Simulation summary

Task: estimate the DFT-PBE result for ZrNb₃O₆ [R3̄, rhombohedral].
Answer: density 5.42 g/cm³, energy above competing phases -40 meV/atom and cohesive energy 7.22 eV/atom

Q: What does optB86b-vdW give for SnBrCl [Amm2, orthorhombic]?
A: The volume is 28.0 Å³/atom.

Task: estimate the r²SCAN+rVV10 result for BaSrMnO₃(OH) [P2₁, monoclinic].
Answer: largest atomic moment 3.02 μB, magnetisation 0.00 T and lead of parallel spins over the best other order -23 meV per magnetic atom

Q: What does DFT-r2SCAN give for orthorhombic thallium(I) pertechnetate?
A: The magnetic moment is 0.00 μB/atom.

Task: estimate the r²SCAN+U result for MnNbF₆ [Fm3̄m, cubic].
Answer: density 3.17 g/cm³ and energy above competing phases 7 meV/atom

Task: estimate the DFT-r2SCAN result for BaRu₂O₆ [P3̄1m, trigonal].
Answer: largest atomic moment 1.38 μB, magnetisation 0.00 T and lead of parallel spins over the best other order -254 meV per magnetic atom

Task: estimate the DFT-r2SCAN result for Sr₂FeRhO₆ [P6̄m2, hexagonal].
Answer: magnetic moment 0.00 μB/atom

Task: estimate the DFT-r2SCAN result for Sc₂Ir₄PtAlB₂ [P4/mbm, tetragonal].
Answer: formation energy -0.96 eV/atom

Q: What does PBEsol+DMFT at 600 K, paramagnetic give for Rb₂FeO₃ [Cmcm, orthorhombic] (double counting: following, kelvin: 600)?
A: The paramagnet's gap by DMFT is 0.4 eV, the paramagnet's largest lasting local moment along one axis by DMFT is 3.7 μB and the largest instantaneous local moment along one axis by DMFT is 3.86 μB.

Q: What does DFT-r2SCAN give for Li₂CoO₃ [C2/m, monoclinic]?
A: The density is 4.22 g/cm³, the energy above competing phases is -19 meV/atom and the cohesive energy is 4.48 eV/atom.

Task: estimate the DFT-HSE06 result for Sr(PF₆)₂ (strontium hexafluorophosphate) [P4̄m2, tetragonal].
Answer: theoretical band gap 10.21 eV

Task: estimate the r²SCAN+rVV10 result for Ag₂SnCl₆ [P3̄1c, trigonal].
Answer: formation energy -0.98 eV/atom